First-principles data

Compound, Symmetry, Case, Functional, Remark, Result
the reaction SiHCH3* → CH3* + SiH* on Ni(111), -, -, optB88-vdW//rev-vdW-DF2, not checked against measurements, reaction energy (each species adsorbed separately) 0.47 eV
Cu, Fm-3m, "tin impurity atom on the (100) facet, on unreconstructed stepped (9 -1 1) with 11.4 Å terraces and step edges parallel to [011], one Sn every 7.6 Å along the step direction", DFT-PBEsol, not checked against measurements, "binding energy to the step (from its best terrace site to its best step site, positive if it gathers at steps) 0.10 eV; change in the step energy per length (on moving the Sn from the terrace to the step) -13 meV/Å; log10 of the ratio of its best step site's occupancy to its best terrace site's (dilute Boltzmann estimate at 25 °C) 1.7; log10 of the ratio of its best step site's occupancy to its best terrace site's (dilute Boltzmann estimate at 200 °C) 1.0; log10 of the ratio of its best step site's occupancy to its best terrace site's (dilute Boltzmann estimate at 400 °C) 0.7"
H interstitial near the Al2O3/Al0.25Ga0.75N(0001) interface, -, "3.8 Å into the amorphous Al2O3 from interface 1, the Ga face, (0001), of Al0.25Ga0.75N against Al2O3, bonded to 1 O at charge +1, bonded to 2 Al at charge -1, Fermi level at the VBM of Al0.25Ga0.75N, against H2 molecules", HISS, one site in one model; not checked against measurements, formation energy (charge 0) 2.39 eV; formation energy (charge -1) 4.11 eV
surface reaction CH3NH2(ad) → CH3(ad) + NH2(ad) on Si-terminated MoSi2(10-11) (hexagonal phase), -, -, harmonic transition-state theory on rev-vdW-DF2, this method missed its lab check on barriers, "log10 of the forward rate constant in s⁻¹ (200 °C) -8.3; log10 of the forward rate constant in s⁻¹ (300 °C) -4.6; log10 of the forward rate constant in s⁻¹ (400 °C) -2.0; log10 of the backward rate constant in s⁻¹ (300 °C, per site at unit coverages) -14.4; log10 of the reaction probability per collision from the gas (300 °C) -11.1"
wz-ZnO with a cation-site Cd concentration of 4.17%, -, "zero external stress, random alloy modelled by one Zn46Cd2O48 SQS, no domain walls", DFT-r2SCAN, the same calculation in r2SCAN+rVV10 missed its lab check, "piezoelectric constant d33 12.3 pm/V; piezoelectric constant d31 -6.1 pm/V; piezoelectric constant d15 -13.7 pm/V; piezoelectric constant d33,f of a clamped film (along c) 5.95 pm/V"
Si3 W5, I4/mcm, "Si(i) defect, Si-Si split interstitial at an Si site, axis close to ⟨001⟩", RPBE + dilute-defect thermodynamics with r2SCAN vibrations, not checked against measurements, log10 of the equilibrium concentration per lattice site at 400 °C (stoichiometric crystal) -35.2; log10 of the equilibrium concentration per lattice site at 400 °C (0.2 at.% excess Si) -33.0; log10 of the equilibrium concentration per lattice site at 400 °C (0.2 at.% excess W) -36.0
clean Si(001)-(2×1) surface, -, "reaction Si2Cl6(g) → Si2Cl5* + Cl* (dissociative adsorption; the two halves go to the two atoms of one dimer) at whichever two nearby dimer atoms give the lowest path (bare Si and bare Si), periodic surface cell, 2.36 nm²", r2SCAN+rVV10, this method missed its lab check on barriers; a lower path may exist, activation barrier (from the adsorbed state) 0.34 eV; transition-state energy (relative to the separated reactants) -0.24 eV; reverse barrier 2.37 eV; overall barrier (largest rise from any state to a later one) 0.34 eV
"a-InGaZnO4 (low density, 5.24 g/cc)", -, "In atom (bonded to 4 O at 2.04 to 2.12 Å), sample 1, generated by quenching, no defect introduced", DFT-r2SCAN, "such values missed their lab check, which had only other elements; a learned potential made the glass", quadrupole coupling C_Q of ¹¹⁵In -225 MHz; field-gradient asymmetry η 0.24
gas-phase ion-pair dissociation e⁻ + RuClBr3 → RuBr3⁺ + Cl⁻ + e⁻, -, -, ωB97M-V//ωB97X-D3(BJ), not checked against measurements; a ground state's spin is unsure, thermochemical threshold energy at 0 K 8.18 eV
"aqueous conversion of [Fe(C2H5NO2)(OH)(H2O)4]²⁺ (octahedral, sextet, ligand bound by 1 carboxyl O, protonated at amine N) to [Fe(C2H4NO2)(H2O)4]²⁺ (octahedral, sextet, ligand bound by 1 amine N and 1 carboxyl O)", -, "balanced by liquid water; ligand, in any protonation state: glycinate", r2SCAN-D4/SMD//B3LYP-D4 with no outer waters, not checked against measurements, standard Gibbs energy change at 25 °C 21.7 kJ/mol
"Al2O3 (amorphous, 7.2 surface OH per nm²)", -, "surface O atom (bonded to H and 2 Al, and to Ta of the adsorbate; donating an H bond to O; 1.4 Å below the adsorbate-free surface's top heavy atom) beside intact adsorbed TaF5, 0.90 nm⁻² coverage", HSE06 ΔSCF on r2SCAN+rVV10 geometries, "its lab check passed, but had no case like this; one small patch, and a learned potential made the glass; the surface is metastable, as it has a lower form; a bond of the surface opens", "core-level O 1s binding energy (from the vacuum level of the adsorbate-free surface, calibrated to one measured line) 536.95 eV; core-level O 1s binding-energy shift (relative to the substrate's own line) 0.96 eV"
"Ru (0001), bare", -, "(2,4-dimethylpentadienyl)(ethylcyclopentadienyl)ruthenium adsorbed on a full inhibitor layer of butanethiol (bound by BuSH → C4H9S* + ½ H2; 5.7 per nm²), less one molecule per cell,, at a gas pressure of 10 Pa, in a 1.57 nm² simulation cell", transition-state theory on optB88-vdW//r2SCAN+rVV10, not checked against measurements; with estimated vibrations, "log10 of the equilibrium fractional coverage by the intact molecule, ignoring reactions (250 °C) -7.9"
a-Al2O3/a-InGaZnO4 interface with a nearby oxygen vacancy, -, "with the Fermi level at the a-InGaZnO4 VBM and O2 molecules as reference state, 6.6 Å into a-InGaZnO4 from interface 2, bonds to 2 gallium, 1 indium and 1 zinc", DFT-r2SCAN, one site in one model; includes a wider rearrangement of the stack; not converged with the cell's size; not checked against measurements, formation energy (charge +1) 1.93 eV; formation energy (charge 0) 3.33 eV
"ZrO2 in the tetragonal P42/nmc structure with Cr replacing 6.25% of the cations, charge-balanced by vacancies on 1.56% of the O sites", -, "0 GPa, Zr30Cr2O63 quasirandom supercell, single configuration", DFT-r2SCAN, not checked against measurements, shortest edge of the pseudocubic cell 5.089 Å; middle edge of the pseudocubic cell 5.093 Å; longest edge of the pseudocubic cell 5.224 Å
"amorphous multicomponent oxide with In, Ga and Zn cations in a mole ratio of 1:1:4", -, "O atom (bonded to 4 Zn; 3.16 Å from the defect) at an O vacancy holding one H (charge +1; as H on metal; the missing O was bonded to 1 Ga and 2 Zn; nearest metals Ga at 1.7 Å, Zn at 1.9 Å, Zn at 2.9 Å, Ga at 3.4 Å and Zn at 3.4 Å)", HSE06 on r2SCAN geometries, such values missed their lab check; a learned potential made the glass, quadrupole coupling C_Q of ¹⁷O 1.59 MHz
W on Nb's site in amorphous Ni60Nb40, -, mean over sites, RPBE on r2SCAN geometries, not checked against measurements; a learned potential made the glass; only 2 sites gave a value; sites were chosen for an easy hop of the host's atom, binding energy to a neighbouring Nb vacancy (positive if they attract) -0.12 eV; barrier to hop into a neighbouring Nb vacancy 1.26 eV
delafossite CoPdO2, -, -, PBEsol + Boltzmann transport with electron-phonon scattering, "the same calculation in r2SCAN missed its lab check on Hall coefficients for a constant mean free path; so anisotropic that a polycrystal's value can lie far from the mean; numerically unsure, as it hardly conducts in one direction; may not be converged; the functionals disagree on the Hall coefficient's sign", ordinary weak-field Hall coefficient at 295 K (negative if electron-like) (field along a) 10.5 ×10⁻¹⁰ m³/C; ordinary weak-field Hall coefficient at 295 K (negative if electron-like) (field along c) -0.382 ×10⁻¹⁰ m³/C; ordinary weak-field Hall coefficient at 295 K (negative if electron-like) (averaged over directions) 6.86 ×10⁻¹⁰ m³/C
Al3Zr, I4/mmm, "Si on Al's site, the 4c Al site, D023 structure", RPBE, not checked against measurements, "formation energy relative to that of Si's most stable site (extreme Al-rich limit, where a native defect costs no energy) 0.06 eV; formation energy relative to that of Si's most stable site (extreme Zr-rich limit, where a native defect costs no energy) 0.06 eV; formation energy relative to that of Si's most stable site (chemical potentials midway between their two extremes) 0.06 eV"
vacuum-separated HfO2 (100) slab containing 8 cation planes and constructed from the tetragonal structure (space group P42/nmc), -, "indexed with a = 3.6 Å, b = 3.6 Å, c = 5.2 Å, 3 × (O → 2 F) per 37 Å² surface cell on each side", r2SCAN+rVV10, not checked against measurements; it may have no barrier to the lower form; only metastable, mean bond length in cation layer 7 (counted from the face with the higher vacuum level) 2.135 Å; mean bond length in cation layer 8 (counted from the face with the higher vacuum level) 2.050 Å
4H-SiC, -, "nearest-neighbor As(Si)–V(C) pair, at h-C and h-Si lattice sites, total magnetization 0 μB for q = +1 and 1 μB for q = 0", HISS, such values missed their lab check, vertical emission energy if radiative (electron capture at charge +1) 0.67 eV; vertical photoionization energy (electron release from charge 0) 1.92 eV; vertical emission energy if radiative (hole capture at charge 0) 1.76 eV; vertical photoionization energy (hole release from charge +1) 3.01 eV
α-cristobalite SiO2(101) slab bearing 4.9 single silanols (≡Si-OH) per square nanometer of surface, -, "band of the Mo-O stretch of O bonded to Mo and Si (mixed with the Si-O stretch of O bonded to Mo and Si; one mode per cell) at the reacting site before the step O-MoCl4* + NH3 → O-MoCl3(NH2)* + HCl (earlier: MoCl5 binds at O-H and loses Cl as HCl), supercell cross-section 1.6 nm²", DFT-PBEsol, not checked against measurements, "infrared intensity (per cell, field normal to the surface) 380 km/mol"
the reaction MoO2Cl* → MoOCl* + O* on Mo(111), -, -, harmonic transition-state theory on optB88-vdW//rev-vdW-DF2, the same calculation in rev-vdW-DF2 missed its lab check on barriers, "log10 of the forward rate constant in s⁻¹ (200 °C) 4.1; log10 of the forward rate constant in s⁻¹ (300 °C) 5.7; log10 of the forward rate constant in s⁻¹ (400 °C) 6.9; log10 of the backward rate constant in s⁻¹ (300 °C, per site at unit coverages) 8.2"
the gas-phase reaction Y(OtBu)3 → Y(OH)(OtBu)2 + Me2C=CH2, -, -, r2SCAN-D4//PBE0-D3(BJ), not checked against measurements, activation enthalpy at 298 K (one step) 252.6 kJ/mol
PtSi, Pnma, "free-standing 0.46 nm diameter [010] nanowire, 4 atoms per repeat, as Pt2Si2, 300 K, current along the wire", PBEsol + non-self-consistent spin-orbit coupling on rescaled r2SCAN geometries, "not checked against measurements; the relaxation wasn't fully converged; functionals differ widely on its moments; its moments gain little, and may vanish with more k-points", ballistic conductance (Fermi level shifted by -0.2 eV) 3.27 G₀; ballistic conductance (Fermi level shifted by -0.1 eV) 3.98 G₀; ballistic conductance (Fermi level shifted by +0.1 eV) 4.91 G₀; ballistic conductance (Fermi level shifted by +0.2 eV) 4.40 G₀
chlorine loss from adsorbed SiClF2 (SiClF2* → SiF2* + Cl*) on the Ni/Si-terminated NiSi(010) slab with bulk axes b < a < c, -, -, rev-vdW-DF2, this method missed its lab check, activation barrier from the adsorbed reactant 0.11 eV
"amorphous multicomponent oxide with In, Ga and Zn cations in a mole ratio of 2:1:2", -, "O atom (neighbours Zn at 2.00 Å (which has 4 O), In at 2.09 Å (6 O), In at 2.10 Å (5 O)), melt-quench model no. 1, without defects, 1 eV smearing, energy calibration from the experimental ZnO peak position", r2SCAN with half a core hole, such values missed their lab check; a learned potential made the glass, onset of the O K-edge absorption (where the cross-section reaches 0.25 Mb) 530.71 eV; centroid of the O K-edge absorption (over 528 to 548 eV) 538.39 eV; peak energy of the O K-edge absorption (1st of 3 peaks) 533.3 eV; peak energy of the O K-edge absorption (2nd of 3 peaks) 537.1 eV; peak energy of the O K-edge absorption (3rd of 3 peaks) 539.7 eV
CCN* → CN* + C* on Rh(111), -, -, r2SCAN+rVV10//rev-vdW-DF2, not checked against measurements; the slab's lower magnetic state isn't used, reaction energy (each species adsorbed separately) -0.38 eV
transition state (TS) of Al(CH3)3(g) + cyclo[CH2SiH2CH2SiH2](g) → Al(CH2SiH2CH2SiH2CH3)(CH3)2(g), -, singlet path; second reactant: a molecular model of a carbosilane ring of two Si; surface modeled: a low-k organosilicate, ωB97X-D3(BJ), -, Si-C distance (forming bond) 2.27 Å; Si-C Mayer bond order (forming bond) 0.52
the aqueous equilibrium [NbO(O2)2(H2O)2]⁻ ⇌ [NbO(O2)2(OH)]²⁻ + H2O + H⁺, -, "ligand, in any protonation state: peroxide", LC-ωPBE-D3(BJ)/SMD//B3LYP-D4 with no outer waters and a literature proton hydration energy, the same calculation in ωB97M-V/SMD missed its lab check; the method's mean absolute error on like measurements is 4.1 log units, pKa at 25 °C 5.8
gas-phase reaction RuCp2 + SiH(OSiH3)3 → RuHCp + Si(OSiH3)3(cyclo[CHCHCHCHCH]), -, second reactant: a molecular model of a hydride; surface modeled: silica, PBE0-D3(BJ)//ωB97X-D3(BJ), not checked against measurements, "transition-state enthalpy at 298 K (relative to the separated reactants, singlet path, step 1 of 2) 129.2 kJ/mol"
CH3OH(ads) → CH3O(ads) + H(ads) on Al-terminated RuAl(100), -, -, RPBE//rev-vdW-DF2, not checked against measurements, reaction energy (each species adsorbed separately) -0.91 eV
ordered Ga0.125Al0.875N, Cm, "Mo(i) defect, ordered alloy", r2SCAN with HSE06 band edges, a lower state may be missing; less sure for a partly filled d or f shell; an unsure finite-size correction; the host's gap may be too narrow, transition level above valence band (+3/+2) 1.88 eV; transition level below conduction band (+3/+2) 3.35 eV; transition level above valence band (+2/+1) 2.75 eV; transition level below conduction band (+2/+1) 2.47 eV